1. rhombohedral ordered Sr₀.₅Ca₀.₅Se (space group R3̄m): DFT-r2SCAN V/N 28.4 A^3/atom
2. tetragonal RbNa₂VO₄ (space group I4̄2m): DFT-r2SCAN net spin moment 0.00 μB per atom
3. tetragonal BaIrPtGe₂ (space group P4/nmm): DFT-r2SCAN V/N 21.9 A^3/atom
4. trigonal K₃H(BH₄)₂ (space group P3̄m1): r2SCAN+rVV10 crystallographic density D_x 1.33 g/cc, signed distance to the hull of all other phases (positive above) 13 meV per atom, E_coh per atom 3.03 eV/atom
5. triclinic K₂HgIn₂O₅ (space group P1̄): DFT-r2SCAN crystallographic density D_x 6.33 g/cc, signed distance to the hull of all other phases (positive above) 5 meV per atom, E_coh per atom 3.65 eV/atom
6. YMnAsN (space group Pmmn): DFT-r2SCAN V/N 20.4 A^3/atom
7. Ba2LuNbO6 (space group I4/m): DFT-HSE06 calculated VBM–CBM gap 4.64 eV
8. trigonal Ba₃Sc₂UO₉ (space group P3̄m1): DFT-r2SCAN net spin moment 0.00 μB per atom
9. cubic Cs₂AgCoF₆ (space group Fm3̄m): DFT-r2SCAN formation energy from the elements -2.40 eV/atom
10. tetragonal SrMo₂P₂ (space group I4/mmm): DFT-PBE crystallographic density D_x 5.74 g/cc, signed distance to the hull of all other phases (positive above) 94 meV per atom, E_coh per atom 4.87 eV/atom, density of states at the Fermi level 0.64 per eV per atom
11. tetragonal Y₂Cu₂O₅ (space group I4₁/amd): DFT-r2SCAN largest local moment 0.55 μ_B, magnetization 0.00 T, lowest energy among non-FM spin configurations, referenced to FM -67 meV per magnetic atom
12. orthorhombic LuZrHgGa₂ (space group Cmmm): DFT-r2SCAN V/N 20.0 A^3/atom